DFT results

GGA-PBEsol predicts that V_In⁰ (site 1 of 5) in In5AlAs2Sb4 (space group P1) (supercell size: 36 atoms, reference: pure elements) (remark: doubtful) has a defect formation energy of 2.72 eV.